{"compound": "alpha-cristobalite SiO2 (101) surface, single silanol coverage 4.9 /nm²", "system": "reaction O-AlEt2* + NH3 → O-AlEt(NH2)* + C2H6 (co-reactant's ligand exchange; following O-H* + AlEt3 → O-AlEt2* + C2H6; the grafted Al is bonded to one O and one OH of the surface), 1.63 nm² cell", "method": "ωB97M-V//r²SCAN+rVV10 with a CCSD(T) cluster correction", "remark": "not checked against measurements", "ΔE_ads before reaction (negative if bound) [eV]": -1.02, "energy of reaction between isolated reactants and isolated products [eV]": -0.48, "product-complex energy relative to the separated reactants (products adsorbed, not yet desorbed) [eV]": -0.79, "desorption energy of the gas-phase product [eV]": 0.31}
{"compound": "wurtzite-type GaN with scandium substituted on 16.7% of the cation sites", "system": "(0001) film at -1% biaxial strain, one quasi-random Ga40Sc8N48 cell, lowest unconstrained path found for polarization reversal in 48 formula units", "method": "HSE06 on r²SCAN+rVV10 geometries", "remark": "not checked against measurements", "polarisation switching barrier [meV per formula unit]": 101.0}
{"compound": "tungsten (110) surface with an ordered (2×1) oxygen adlayer in three-fold hollows at half-monolayer coverage", "system": "reaction SiMe3(NMe2) → C5H14NSi* + H* (by C-H scission, on the surface's metal atoms; SiMe3(NMe2) = (dimethylamino)trimethylsilane), 1.13 nm² cell", "method": "rev-vdW-DF2//r²SCAN+rVV10", "remark": "not checked against measurements", "reaction energy from the separated reactants to the adsorbed products, with the surface annealed [eV]": -0.52}
{"compound": "t-HfO2 (112) slab in vacuum (P42/nmc, 8 cation layers)", "system": "indexed on a 3.6 × 3.6 × 5.2 Å cell, with 5 H2O taken up on each face per 36 Å² cell", "method": "LDA on r²SCAN+rVV10 geometries", "remark": "not checked against measurements", "energy of the parent bulk crystal relative to the bulk monoclinic (P21/c) phase [meV per cation]": 114.6}
{"compound": "Al3Zr2", "space_group": "Fdd2", "system": "r2SCAN structure, axes c < a < b", "method": "HSE", "average carrier speed at the Fermi level [×10⁵ m/s]": 4.92}
{"compound": "bare RuAl(110)", "system": "surface Ru atom (bonded to 6 Al and 4 Ru, and to F of the adsorbate; level with the adsorbate-free surface's top heavy atom) beside reacted CF (split into C (on Al and Ru) and F (on Al and Ru)), coverage 1.00 per nm²", "method": "r²SCAN+rVV10", "remark": "other products may be lower", "length of the shortest ruthenium–aluminum bond [angstrom]": 2.49, "largest bond length d(Ru–Al) [angstrom]": 2.70, "smallest bond length d(Ru–Ru) [angstrom]": 2.87, "d_max(Ru–Ru) [angstrom]": 3.01, "length of the Ru-F bond to the adsorbed species [angstrom]": 2.43}
{"compound": "initially clean (10-10) surface of AlN after 1.1 N per nm² have each been replaced by 3 F", "system": "0.93 nm² cell", "method": "r²SCAN+rVV10", "E_VBM − E_vac for the upper half of the slab [eV]": -7.01, "LUMO level of the upper half of the slab relative to vacuum [eV]": -3.25}
{"compound": "bcc Mo(110) / one sheet of graphene / fcc Cu(111) junction", "system": "listed from the bottom up, matched at 7:9:9 surface cells, strained by up to 2.4%, each crystal's close-packed rows turned from the last one's by 6° then 0°, taking the sheet's zigzag rows", "method": "LAK + Landauer transport", "remark": "the same calculation in r2SCAN missed its lab check on sharp joins of pure metals; an idealized interface", "resistance–area product (RA) [fΩ m²]": 4.11, "R̄ (incident from bottom Mo) [%]": 82.4, "average reflection probability R for electrons incident from the upper Cu side [%]": 82.2, "Landauer conductance divided by cross-sectional area [×10¹⁵ S/m²]": 0.2003}
{"compound": "non-crystalline In–Ga–Zn oxide with [In]:[Ga]:[Zn] = 1:1:2", "system": "O atom (neighbours Zn at 1.88 Å (which has 4 O), In at 2.18 Å (6 O), In at 2.18 Å (6 O), In at 2.27 Å (6 O); 2.42 Å from the defect) with the most spin in its sphere at interstitial H (charge 0; as H on metal; nearest metals Zn at 1.7 Å, In at 1.8 Å, Zn at 2.7 Å, Ga at 3.3 Å and In at 3.4 Å)", "method": "LAK on r²SCAN geometries", "remark": "a learned potential made the glass; the structure isn't a minimum in HSE06; this form is never the stable one in HSE06", "s-projected atomic spin population (PAW sphere) [electrons]": 0.004, "l = 1 projected spin population in the atom's PAW augmentation sphere [electrons]": 0.192}
{"compound": "gas-phase dissociation SnMe3(OMe) → SnMe3 + OCH3", "method": "PBE0-D3(BJ)//ωB97X-D3(BJ)", "remark": "not checked against measurements", "bond dissociation energy at 0 K [eV]": 3.30}
{"compound": "Si(111) surface with each topmost Si atom bonded to one H atom", "system": "etch step (*Si)GeH3 + HF(g) + H2O(g) → *SiH + GeH3F(g) + H2O(g) (HF breaking the last Ge-Si back bond, with H2O as the proton's relay), 1.15 nm² cell", "method": "HSE06-D3(BJ)//r²SCAN+rVV10 with a ωB97M-V cluster correction", "remark": "r2SCAN+rVV10 missed its lab check on barriers; the saddle covers only part of the step", "forward barrier from the adsorbed state [eV]": 1.99, "E(TS) − E(separated reactants) [eV]": 1.36, "transition-state energy relative to the adsorbed products [eV]": 1.87}
{"compound": "gas-phase reaction Zr(NMe2)3(hmds) → Zr(NMe2)3 + hmds", "system": "hmds: bis(trimethylsilyl)amido", "method": "PBE0-D3(BJ)", "d_reactant(Zr-N), leaving ligand [angstrom]": 2.090, "total Wiberg-Mayer bond order to the leaving ligand": 0.85, "compliance-based force constant of the bond that breaks [N/m]": 227, "q_Bader(LG), reactant (LG = leaving group) [e]": -0.65, "ΔE_elec for dissociation into unrelaxed fragments [kJ mol⁻¹]": 500}